Q: What does vdW-DF-C09 give for Sc substituting for Zn in LiNbO3-type ZnGeO3 (space group R3c) (1 in 8)?
A: The calculated widest gap in the density of states around E$_{F}$ is 1.656 eV and the calculated HOMO-LUMO gap is 0.000 eV.

Q: What does HISS give for the (010) surface of YO2 (space group C2/m) (5.6 Å film)?
A: The valence band maximum below the vacuum level is 5.2 eV.